Computed values

| compound | symmetry | case | method | remark | result |
|---|---|---|---|---|---|
| Al2NiSr | R3m | silver substitutional on nickel, doped with 7.69% silver | r2SCAN+SOC | - | density of states within about 0.4 eV of the Fermi level 0.537 states/eV per atom |
| AlCu4Ga3Se2Te6 | P1 | - | BLYP+D3 | doubtful: it includes the strain energy of another functional's geometry | energy of mixing from Cu2Ga2SeTe3 and Cu2Al2SeTe3 in the Cm structure 0.213 meV/atom |
| Ta2CrFe3 | R-3m | - | DFT-PBEsol | - | formation energy -0.22 eV per atom |
| BaAg3Sb2 | C2/m | (100) surface, 7.9 Å film | DFT-HSE06 | - | work function 3.45 eV |